Computed values

Compound & Symmetry & Case & Method & Remark & Result & measured \\
\hline
ordered TiS$_{1.25}$Se$_{0.75}$ & P3m1 & P3m1 order with 30% unlike pairs & rev-vdW-DF2 & - & electronic density of states near the Fermi level (within about 0.4 eV) 0.409 states/eV per atom & - \\
Cd$_{7}$Se$_{2}$Te$_{5}$ & R3m & - & PBE & - & formation enthalpy -0.49 eV per atom & - \\
magnesium selenide & P6$_{3}$mc & - & r2SCAN+D4 & - & lowest zone-center optical phonon frequency (negative if imaginary) 20.26 cm^-1; average electronic part of the relative permittivity 4.243; directionally averaged long-wavelength refractive index 2.060; double refraction (n$_{e}$ − n$_{o}$) 0.004 & MgSe (phase not stated): refractive index 2.44 (at 589 nm); MgSe (rock-salt, Fm-3m): electronic permittivity 5.95 \\
intermetallic CuPdNiSn & F$\bar{4}$3m & - & PET-OMat-S (machine-learned potential) & - & mean atomic volume 14.7 Å³ per atom & - \\
GeSi$_{6}$C & Pm & +3% biaxial strain in the (010) plane & PBEsol & - & d$_{max}$ from C to its first coordination shell 2.115 Å; out-of-plane strain normal to (010) -1.989 % & - \\
ordered Ga$_{0.6}$Al$_{0.4}$Sb & R3m & +3% uniaxial strain along [1-100], other dimensions held & PBEsol & - & nearest-neighbor distance averaged over all atoms 2.671 Å; min. Sb–1NN distance 2.659 Å; d$_{max}$ from Sb to its first coordination shell 2.704 Å & - \\
thortveitite-type indium germanate & - & - & PBE & - & min. Ge–1NN distance 1.759 Å; d$_{max}$ from Ge to its first coordination shell 1.794 Å & - \\
Sn2HfRuO6 & Fm-3m, no. 225 & - & SCAN & doubtful: the run may have ended in a false, metastable or unconverged electronic or spin state & electronic density of states near the Fermi level (within about 0.2 eV) 0.593 states/eV per atom; maximum site-projected spin moment 0.001 μ_B & - \\